At the B3LYP-D4/C-PCM level, the aqueous cleavage of the Ta-O bond of TaO(OH)2-OTaO(OH)2 (a cluster model of Ta2O5) by OH⁻ (2 further explicit waters, etchant at 1 mol/L, hydrolysis) (remark: this method missed its lab check; rough, as its top isn't a saddle; the metal has fewer neighbors than in many solids, so may react far more easily than its film; the metal may hold too few waters; ωB97M-V's barriers on metals are below measured ones; forms with a further bridge, which can be much lower, were left out) shows a Gibbs energy rise at 25 °C (between the two points that set ωB97M-V's barrier) of 40.8 kJ/mol.
At the r2SCAN on r2SCAN+rVV10 geometries level, a surface Si atom (bonded to 3 N, and to N of the adsorbate; 0.4 Å above the adsorbate-free surface's top heavy atom) beside intact adsorbed SiMe3(NMe2) on pristine β-Si3N4(10-10) (surface coverage 0.76 nm⁻²) (remark: a bond of the surface opens) shows a Bader charge of Si (ground state) of 3.08 e and a Bader charge of Si (with the core hole, counting its charge) of 3.04 e.
According to r2SCAN+rVV10//rev-vdW-DF2, the reaction Al(N(CH3)2)I* → AlI* + N(CH3)2* on Al-terminated D023-ZrAl3(110) (remark: this method puts whole depositions too far uphill) has a reaction energy (each species adsorbed separately) of 0.11 eV.
According to r2SCAN+rVV10//rev-vdW-DF2, Co(CH2CHCH2)(CO)3* scission to Co(CH2CHCH)(CO)3* + H* on Si-terminated CoSi2 (111) precovered by 8.1 H nm⁻² (cell cross-section 1.49 nm^2) (remark: the same calculation in rev-vdW-DF2 missed its lab check on clean surfaces' barriers; the layer has a lower arrangement that the search missed; the barrier may be far too high, as the path may not begin at the reactant's lowest pose; any barrier to entering the layer is left out) has an energy of the transition state relative to the gas-phase reactant of -0.45 eV.
According to r2SCAN+rVV10, phosphorus (P) (space group Cmce) (A17 type, a < c < b, [001] tensile loading with all other stress components relaxed) has a transverse strain (perpendicular to the load and to [100], at 1% tensile strain) of 0.1 %, a transverse strain (perpendicular to the load and to [100], at 2.5% tensile strain) of 0.2 %, a transverse strain (perpendicular to the load and to [100], at 5% tensile strain) of 0.3 %, a transverse strain (perpendicular to the load and to [100], at 7.5% tensile strain) of 0.4 %, a transverse strain (perpendicular to the load and to [100], at 10% tensile strain) of 0.5 % and a transverse strain (perpendicular to the load and to [100], at 12.5% tensile strain) of 0.4 %.
At the r2SCAN + harmonic transition-state theory level, an O vacancy near the interface of HfO2/SiO2 on the Si(110) substrate (1.5 Å into the amorphous HfO2 from interface 2, the first interface of SiO2 with HfO2, total charge +1, reaction: H in the O vacancy → the vacancy + H on a nearby anion) (remark: one path at one site in one model; only H's modes are counted; no tunnelling; not checked against measurements) shows a kinetic isotope effect on the forward rate, hydrogen over deuterium (at 125 °C) of 1.9, a kinetic isotope effect on the forward rate, hydrogen over deuterium (at 400 °C) of 1.6, a kinetic isotope effect on the reverse rate, hydrogen over deuterium (at 125 °C) of 3.7 and a kinetic isotope effect on the reverse rate, hydrogen over deuterium (at 400 °C) of 2.3.
According to ωB97M-V//ωB97X-D3(BJ), gas-phase decomposition of the Mn(SiH3)(CO)4⁻ anion to SiH3⁻ and neutral Mn(CO)4 (remark: not checked against measurements; far from the other functionals; a ground state's spin is unsure) has a dissociation energy at 0 K of 3.56 eV.
At the HSE06 ΔSCF level, an O atom (bonded to 1 H at 0.97 Å and 2 In at 2.09 to 2.17 Å; bonded to the added H; 0.9 Å into the amorphous InGaZnO4 from the interface) at a Ga vacancy with added 3 H (charge 0; 3.0 Å into the amorphous InGaZnO4 from the interface) in a stack of bilayer of a-SiO2 on top of a-InGaZnO4 (remark: atoms' shifts narrowly missed their lab check; one small model of the interface; includes a wider rearrangement of the stack; an unsure alignment; atoms move off their sites) shows a core-level O 1s binding-energy shift (relative to the mean line inside the amorphous InGaZnO4 without the defect) of 1.15 eV.
According to r2SCAN+rVV10, a freestanding (001)-oriented ZrO2 thin film 6 cation layers thick, cut from the ferroelectric orthorhombic Pca2_1 phase (polar axis along c, under +1.5% biaxial strain, clean surfaces labeled by the as-cut polarization) (remark: this method missed its lab check; the film left that phase as it relaxed, and what it became depends on the search) has a change from the bulk in the spacing between cation layers 1 and 2 (counted from the polarization's positive face) of 4.3 %, a change from the bulk in the spacing between cation layers 2 and 3 (counted from the polarization's positive face) of 3.6 %, a change from the bulk in the spacing between cation layers 3 and 4 (counted from the polarization's positive face) of 3.4 %, a change from the bulk in the spacing between cation layers 4 and 5 (counted from the polarization's positive face) of 3.6 % and a change from the bulk in the spacing between cation layers 5 and 6 (counted from the polarization's positive face) of 4.3 %.
According to DFT-LDA, perovskite SrZrO3 with 1 Mg for Zr and 2 Nb for Zr in 8 formula units (lowest arrangement found, stress-free, space group P-1, pseudocubic axes a ≤ b ≤ c) (remark: not checked against measurements) has a lattice constant a of 4.012 Å, a lattice constant b of 4.013 Å, a lattice constant c of 4.022 Å, a volume per formula unit of 64.76 Å³, a mean bond angle at the anions that join octahedra of 156.7 degrees and a largest deviation of a cell angle from 90° of 0.3 degrees.
At the HISS level, the (V_O + N) complex near the SiO2/4H-SiC interface, polar faces (depth 0.7 Å from interface 2 into amorphous SiO2, 4H-SiC C face (000-1)) (remark: one site in one model; shallow levels aren't counted) shows a stable charge with the Fermi level at the VBM of 4H-SiC of 1 e and a stable charge with the Fermi level at the CBM of 4H-SiC of -1 e.
According to r2SCAN ΔSCF on HSE06+D3(BJ) geometries, a W atom (bonded to 1 F at 2.22 Å and 5 Se at 2.49 to 2.53 Å; bonded to the added F; 3.1 Å into the monolayer WSe2 from the other interface) at a Se vacancy with added 2 F (charge 0; 1.3 Å into the monolayer WSe2 from the interface) in a stack of a-HfO2/ML-WSe2 (remark: atoms' shifts narrowly missed their lab check; one small model of the interface) has a core-level W 4f binding-energy shift (relative to the same atom without the defect) of 0.48 eV.
According to RPBE on r2SCAN geometries, one impact of a neutral 35 eV Ar atom on initially bare Si(100), with buckled dimers (p(2×2)), after adding 13.5 F per nm² (incident along the normal, on a line that passes 0.72 Å from F 1.0 Å above the top and 1.81 Å from Si 0.2 Å below the top, slab at 0 K) (remark: not checked against measurements; one trajectory, not a mean) has a lasting energy change (of the relaxed slab and whatever left it, at rest, over the untouched slab and the free projectile) of 4.59 eV.
According to rev-vdW-DF2//r2SCAN+rVV10, the reaction Ru(EtCp)2 → Ru(EtCp)* + EtCp* (dissociative adsorption) on uncovered Ru(0001) surface (periodic surface cell, 1.01 nm²) (remark: not checked against measurements) has a reaction energy (from the separated reactants to the product) of -3.22 eV and a reaction energy (from the separated reactants to the product, at the best site found) of -3.42 eV.
According to r²SCAN, the (001) surface of Ni2Si (space group Pnma) (Co2Si-type structure, axes b < a < c, 21.0 Å slab, relaxed in the 1×1 cell, cut between atomic planes 0.63 Å apart, with Ni outermost on both sides, for the Ni atom 0.86 Å below the outermost atom) has an outward displacement from the bulk site of 0.00 Å, a lateral displacement from the bulk site of 0.05 Å, a Bader charge of -0.23 e and a shortest Ni-Si distance of 2.304 Å.
At the r²SCAN level, an H atom (neighbours Ga at 1.73 Å (which has 3 O), In at 2.06 Å (5 O), In at 2.34 Å (5 O); nearest O at 2.60 and 2.76 Å) at an O vacancy holding one H (charge +1; as H on metal; the missing O was bonded to 2 In and 1 Ga; nearest metals Ga at 1.9 Å, In at 2.1 Å, In at 2.2 Å, In at 3.4 Å and In at 3.6 Å) in amorphous indium-gallium oxide (2:1 In:Ga) (remark: such values missed their lab check, which had only other elements; a learned potential made the glass) shows a quadrupole coupling C_Q of ²H of 0.047 MHz and a field-gradient asymmetry η of 0.52.